Computed values

r²SCAN+D4 gives AuS2Cl (space group C2221) a V/N of 25 Å³/atom. AFQMC gives BaCaBO3F (space group P-6) an E_coh of 6.017 eV atom⁻¹. HSE06 gives PbSi3Ge4 (space group R3m) an E_form of 0.2 eV atom⁻¹. r2SCAN predicts that Zr2Zn (space group I4/mmm) has a density of states within about 0.2 eV of the Fermi energy of 0.937 states/eV per atom and a mean Fermi velocity ⟨v_F⟩ of 3.335 10⁵ m/s. PBEsol gives NaScAg2Cl6 (space group R3) a static dielectric constant of 10. r2SCAN gives kotulskite (PdTe) (space group P63/mmc) (+2.4% uniaxial strain along [1-100], other dimensions held) a density of states within about 0.2 eV of the Fermi energy of 0.520 states/eV per atom, a strain energy of 4.975 meV per atom and a uniaxial tensile stress (negative in compression) of 2.991 GPa. r2SCAN predicts that Sc6Zn2AlIn3 (space group I4mm) has a density of states within about 0.4 eV of the Fermi energy of 0.592 states/eV per atom, a highest Gamma-point phonon wavenumber of the calculated cell of 282.5 cm⁻¹ and an enthalpy of mixing ΔH_mix from the P4/mmm end members Sc3ZnAl2 and Sc3ZnIn2 of 7.512 meV per atom. PBEsol predicts that CsTlSe (space group C2/m) has a theoretical smallest valence-to-conduction band gap at the same k-point of 1.565 eV. LDA predicts that CuSiAsS (space group R3m) has a theoretical smallest valence-to-conduction band gap at the same k-point of 0.412 eV. r2SCAN gives GeSi2 (space group Imma) (-1% biaxial strain in the (001) plane) a theoretical E_gap of 0.5 eV. LDA gives Ca2AgCd (space group P4/mmm) a density of states within about 0.2 eV of the Fermi energy of 0.750 states/eV per atom. r²SCAN+D3(BJ) gives BaCaW2S8 (space group I-4) a V/N of 26 Å³/atom.